## FeNi2O4 in Fd-3m, +1.5% biaxial strain in the (001) plane, other dimensions held
MACE-MPA-0 (machine-learned potential) results
E_strain: 5.002 meV/atom
average in-plane normal stress (+ tensile, − compressive): 4.998 GPa

## cubic InN, biaxially strained by +3% in the (111) plane
GFN1-xTB (tight binding) results
E_strain: 12.25 meV/atom
average in-plane normal stress (+ tensile, − compressive): 3.740 GPa

## Ge2SiN4 in Pm, no. 6, biaxially strained by +1% in the (001) plane
SevenNet-l3i5+D3(BJ) (machine-learned potential) results
E_strain: 2.436 meV/atom
average in-plane normal stress (+ tensile, − compressive): 3.281 GPa

## Sb4SeTe5 in R-3m, no. 166, biaxially strained by -1.5% in the (001) plane
DFT (LDA) results
E_strain: 3.555 meV/atom
average in-plane normal stress (+ tensile, − compressive): -1.261 GPa

## NbOCl3 in P-421m, no. 113, +1.2% strain applied along the [100] axis
r²SCAN+D3(BJ) results
E_strain: 0.041 meV/atom
applied uniaxial stress (σ > 0 for tension): 0.161 GPa

## fcc Ir, biaxially strained by -0.75% in the (111) plane
SevenNet-0 (machine-learned potential) results
E_strain: 2.031 meV/atom
average in-plane normal stress (+ tensile, − compressive): -3.055 GPa

## Ge3Si11 in R3m, no. 160, uniaxial ε_[0001] = +1%, ε⊥ = 0
SevenNet-l3i5 (machine-learned potential) results
E_strain: 0.991 meV/atom
applied uniaxial stress (σ > 0 for tension): 1.487 GPa

## BPO4 in I222, no. 23, uniaxial ε_[100] = +3%, ε⊥ = 0
PBE+D3(BJ) results
E_strain: 15.43 meV/atom
applied uniaxial stress (σ > 0 for tension): 14.46 GPa

## WMo3SeTe7 in Pm, no. 6, biaxially strained by +2.4% in the (001) plane
r²SCAN+D3(BJ) results
remark: doubtful
E_strain: 12.75 meV/atom

## Mg6SnS4Te3 in Immm, no. 71, biaxially strained by -0.5% in the (001) plane
PET-OMAD-S+D3(BJ) (machine-learned potential) results
E_strain: 0.444 meV/atom
average in-plane normal stress (+ tensile, − compressive): -0.677 GPa

## TaVO5 in Pnma, -1.2% biaxial strain in the (001) plane
DFT-r2SCAN results
E_strain: 2.778 meV/atom
average in-plane normal stress (+ tensile, − compressive): -2.093 GPa

## In2GaAlO6 in Cm, +2.25% shear strain between [100] and [010]
DFT-PBEsol results
E_strain: 1.199 meV/atom
shear stress: 1.405 GPa

## Ti2Ni2GeSi in P21/m, no. 11, biaxially strained by +0.5% in the (010) plane
DFT (LDA) results
E_strain: 0.610 meV/atom
average in-plane normal stress (+ tensile, − compressive): 1.515 GPa

## Ga2PAs in Cm, +1.5% biaxial strain in the (001) plane
GFN1-xTB (tight binding) results
E_strain: 3.385 meV/atom
average in-plane normal stress (+ tensile, − compressive): 1.566 GPa

## WMoS4, ultrathin sheet, uniaxial strain of +3.2% parallel to the shortest primitive vector
GFN1-xTB (tight binding) results
E_strain: 8.521 meV/atom
2D uniaxial stress σ (positive in tension): 2.706 N/m

## In3GaTeSe3 in Cm, +2% uniaxial strain along [001]
DFT (LDA) results
E_strain: 2.009 meV/atom
applied uniaxial stress (σ > 0 for tension): 1.109 GPa

## SnSSe, ultrathin sheet, uniaxial strain of -2.4% parallel to the shortest primitive vector
MACE-MPA-0+D3(BJ) (machine-learned potential) results
E_strain: 4.587 meV/atom
2D uniaxial stress σ (positive in tension): -1.556 N/m

## SiGe in Pmma, no. 51, biaxially strained by -3% in the (010) plane
Tersoff (force field) results
E_strain: 24.38 meV/atom
average in-plane normal stress (+ tensile, − compressive): -6.379 GPa

## Ga3AlP3As in R3m, no. 160, biaxially strained by -4.5% in the (11-20) plane
GFN1-xTB (tight binding) results
E_strain: 39.79 meV/atom
average in-plane normal stress (+ tensile, − compressive): -6.511 GPa

## α-Ta2C in P-3m1, +2% biaxial strain in the (0001) plane, other dimensions held
PET-OMat-S (machine-learned potential) results
E_strain: 17.82 meV/atom
average in-plane normal stress (+ tensile, − compressive): 9.803 GPa

## Sc2In3AlN6 in Fmmm, no. 69, [010], [001] shear strain component = +1.5%
DFT-r2SCAN results
E_strain: 1.277 meV/atom
shear stress: 2.341 GPa

## Ta6AsP5 in P-62m, no. 189, +1% strain applied along the [0001] axis
PET-OMat-S (machine-learned potential) results
E_strain: 1.138 meV/atom
applied uniaxial stress (σ > 0 for tension): 2.294 GPa

## Ga3Al2P5 in Cm, -2% uniaxial strain along [100]
SevenNet-0 (machine-learned potential) results
E_strain: 2.354 meV/atom
applied uniaxial stress (σ > 0 for tension): -1.823 GPa

## L12 Ni3Si, biaxially strained by +1% in the (001) plane
PET-OMat-S (machine-learned potential) results
E_strain: 2.131 meV/atom
average in-plane normal stress (+ tensile, − compressive): 3.125 GPa

## rutile TiO2 in P42/mnm, +1.2% uniaxial strain along [001]
GFN1-xTB (tight binding) results
E_strain: 1.013 meV/atom
applied uniaxial stress (σ > 0 for tension): 2.858 GPa

## β-quartz SiO2, +0.5% strain applied along the [1-100] axis
AM05 results
E_strain: 0.172 meV/atom
applied uniaxial stress (σ > 0 for tension): 0.660 GPa

## Ga5AlN6 in P3m1, no. 156, biaxially strained by +0.8% in the (0001) plane
GFN1-xTB (tight binding) results
E_strain: 1.090 meV/atom
average in-plane normal stress (+ tensile, − compressive): 1.661 GPa

## GeSi2N4 in P21/m, no. 11, +1.6% biaxial strain in (001), no Poisson relaxation
DFT-PBE results
remark: doubtful
E_strain: 8.509 meV/atom

## Sr3Ti2SnO9 in P4/mmm, no. 123, +4.5% biaxial strain in (001), no Poisson relaxation
rigid-ion Morse (force field) results
E_strain: 50.65 meV/atom
average in-plane normal stress (+ tensile, − compressive): 12.70 GPa

## W4S3Se5 in Cm, -1.5% uniaxial strain along [010]
GFN1-xTB (tight binding) results
E_strain: 2.468 meV/atom
applied uniaxial stress (σ > 0 for tension): -2.982 GPa

## Ga3P2As in P3m1, +0.8% biaxial strain in the (0001) plane
CHGNet 0.3.0+D3(BJ) (machine-learned potential) results
E_strain: 0.869 meV/atom
average in-plane normal stress (+ tensile, − compressive): 0.739 GPa

## In3N2P in Cm, no. 8, [001], [010] shear strain component = +3.6%
DFT-PBE results
E_strain: 2.430 meV/atom
shear stress: 1.136 GPa